DFT results

At the DFT-HSE06 level, Ta2NbVN4 (Pmm2) shows a DOS within ~0.4 eV of E_F of 0.041 states/eV per atom. According to DFT-PBEsol, Cu3 Pt1 (No. 221) has a DOS within ~0.4 eV of E_F of 0.502 states/eV per atom. At the DFT-PBEsol level, a neutral indium vacancy defect (VIn) in Ag1 In2 Sr1 (No. 63) (supercell size: 32 atoms) shows a DOS within ~0.4 eV of E_F of 0.421 states/eV per atom. According to HSEsol, Bi2 La4 Sb2 Sc1 Zr3 (No. 5) has a DOS within ~0.4 eV of E_F of 1.013 states/eV per atom. At the optPBE-vdW level, Ni3AgC (Pm-3m) shows a DOS within ~0.4 eV of E_F of 0.806 states/eV per atom, a DOS spin polarization near E_F of -6.73 % and a highest spin moment of any atom of 0.204 Bohr magnetons. According to PBEsol+U, HoB12 (Fm-3m) has a DOS within ~0.4 eV of E_F of 0.076 states/eV per atom, a DOS spin polarization near E_F of -2.43 % and a highest spin moment of any atom of 4.007 Bohr magnetons. At the DFT (LDA) level, a nickel dopant on an iridium site (NiIr) in Ir1 Mg4 Pt1 Sn2 (No. 187) (site fraction 1/4) shows a DOS within ~0.4 eV of E_F of 0.230 states/eV per atom. According to DFT-HSE06, a manganese dopant on a magnesium site (MnMg) (site 1 of 4) in Ca3 La1 Mg8 (No. 160) (site fraction 1/32) has a DOS within ~0.4 eV of E_F of 0.603 states/eV per atom, a DOS spin polarization near E_F of -1.60 %, a total spin magnetic moment of the cell of 4.458 Bohr magnetons and a highest spin moment of any atom of 4.766 Bohr magnetons. At the r2SCAN-L level, Ti substituting for V in V (Im-3m) (12.5% Ti) shows a DOS within ~0.4 eV of E_F of 1.771 states/eV per atom. At the DFT-HSE06 level, Lu substituting for Sc in Ca2ScPd3As4 (P-4m2) (1 in 4) shows a DOS within ~0.4 eV of E_F of 0.288 states/eV per atom. According to optB88-vdW, Pt1 Si1 Ti1 (No. 186) has a DOS within ~0.4 eV of E_F of 0.435 states/eV per atom. At the rMS-RPBEl level, neutral interstitial carbon (C_i) in C1 Ge1 Ti2 (No. 166) (supercell size: 28 atoms) shows a DOS within ~0.4 eV of E_F of 0.497 states/eV per atom. At the vdW-DF level, Cr1 Rh2 Se4 (No. 2) shows a DOS within ~0.4 eV of E_F of 0.438 states/eV per atom and a highest spin moment of any atom of 3.339 Bohr magnetons. According to TM, neutral boron in an interstitial position (B_i) in Ni1 Pt7 (No. 225) (supercell size: 32 atoms) has a DOS within ~0.4 eV of E_F of 1.265 states/eV per atom, a DOS spin polarization near E_F of -22.35 % and a highest spin moment of any atom of 0.978 Bohr magnetons. According to TASK, Ge3 La1 (No. 166) has a DOS within ~0.4 eV of E_F of 0.364 states/eV per atom. At the AM05 level, a gallium dopant on a boron site (GaB) in B1 Co2 Si1 Zr1 (No. 107) (site fraction 1/5) shows a DOS within ~0.4 eV of E_F of 0.587 states/eV per atom. According to DFT-r2SCAN, a titanium dopant on a hafnium site (TiHf) (site 2 of 2) in C5 Hf2 W1 Zr2 (No. 160) (16.7% Ti-doped) (remark: doubtful: the cells may differ in a second way, such as a distortion that only some of them made, so their differences needn't come from the stated change) has a DOS within ~0.4 eV of E_F of 0.192 states/eV per atom. According to DFT-HSE06, Al substituting for Ga in Ca2IrGaO6 (C2/m) (1 in 4) has a DOS within ~0.4 eV of E_F of 0.023 states/eV per atom, a DOS spin polarization near E_F of -95.88 %, a total spin magnetic moment of the cell of 8 Bohr magnetons and a highest spin moment of any atom of 1.052 Bohr magnetons. According to DFT-r2SCAN, Y4NiPd3Si2 (Cm) has a DOS within ~0.4 eV of E_F of 0.606 states/eV per atom and a mixing energy relative to Y2Ni2Si and Y2Pd2Si in the Immm structure of 2.219 meV/atom. At the DFT-PBEsol level, a germanium dopant on an aluminum site (GeAl) in NiAs-type AlP (No. 194) (site fraction 1/36) (remark: doubtful) shows a DOS within ~0.4 eV of E_F of 0.192 states/eV per atom. According to WC, Bi2 Zn1 Zr6 (No. 189) has a DOS within ~0.4 eV of E_F of 0.740 states/eV per atom. According to DFT-r2SCAN, a carbon dopant on a nitrogen site (CN) (site 1 of 4) in Al2 Ga1 N2 P1 (No. 156) (25% C-doped) has a DOS within ~0.4 eV of E_F of 0.136 states/eV per atom. According to r2SCAN+rVV10, a boron dopant on a nitrogen site (BN) in delta-WN (site fraction 1/18) has a DOS within ~0.4 eV of E_F of 0.460 states/eV per atom. At the GAM level, a silicon dopant on an aluminum site (SiAl) in Al1 C2 Ti1 W2 (No. 194) (site fraction 1/8) shows a DOS within ~0.4 eV of E_F of 0.457 states/eV per atom.